Computed values

| compound | case | theory | remark | result |
|---|---|---|---|---|
| amorphous ZnSnO3 | reaction Sn-O + H2O → Sn-OH + H-O of one molecule with one Sn-O bond, at one 2.03 Å bond picked as typical, with the attacked Sn bonded to 6 O, and the leaving O to 1 Zn and 2 Sn at angles of 106° and 128° to the bond | rev-vdW-DF2 on r2SCAN+rVV10 geometries | the same calculation in r2SCAN+rVV10 missed its lab check on reaction energies; a learned potential made the glass; other bonds change too; the search is unsure in glasses with a metal; the molecule falls apart with no barrier; the attacked bond doesn't fully break | energy of the product minus that of the free molecule plus the empty glass 0.68 eV |
| zircon (ZrSiO$_4$) | V$_\text{O}$-La$_\text{Zr}$, charge -2, spin 1/2, about Cs symmetry, nucleus: O with 1 Si at 1.72 Å and 2 Zr at 2.08 to 2.21 Å, 4.37 Å from the atom with the most spin, mean of 2 alike | DD-PBE0 on HSE06 geometries | - | isotropic ¹⁷O hyperfine constant A$_{iso}$ -21.8 MHz; ¹⁷O dipolar hyperfine coupling T (A∥ = a$_{iso}$ + 2T) -1.91 MHz; net spin within the atom's Voronoi cell 0.016 electrons |
| Ga-Zn-O in the amorphous phase (Ga:Zn at. ratio 2:1) | Zn atom (bonded to 4 O; 3.28 Å from the defect) at interstitial H (charge +1; as a hydroxyl; nearest metals Ga at 2.3 Å, Zn at 2.6 Å, Zn at 2.6 Å, Ga at 3.1 Å and Zn at 3.1 Å) | LAK on r2SCAN geometries | such values missed their lab check; a learned potential made the glass | nuclear quadrupole coupling constant C_Q of ⁶⁷Zn 22.5 MHz |
| hydroxylated m-HfO$_2$($\bar{1}$11) (2.3 terminal OH, 2.3 bridging OH and 2.3 H$_2$O per nm²) | reaction O-H* + InMe3 → O-InMe2* + CH4 (first ligand exchange), cell cross-section 1.31 nm² parallel to the surface | ωB97M-V//r2SCAN+rVV10 | not checked against measurements | reaction energy with both reactants and products at infinite separation -2.23 eV; E$_{rxn}$ with the gaseous product still adsorbed, relative to the separated reactants -2.45 eV; desorption energy of the gaseous product 0.21 eV |